{"formula": "C2/m Ni3Sn4(100) on C2/c Bi2Se3O10(110)", "xc": "r2SCAN+rVV10 with HSE06 band edges", "remark": "this method failed a lab check: a barrier's change between two metals on one substrate", "Schottky barrier height for electrons [eV]": 1.29, "Schottky barrier height for holes [eV]": 3.40}
{"formula": "V (110)/Zr-ended orthorhombic perovskite-type CaZrO₃ (010)", "xc": "r2SCAN+rVV10 with HSE06 band edges", "Schottky barrier height for electrons [eV]": 1.67}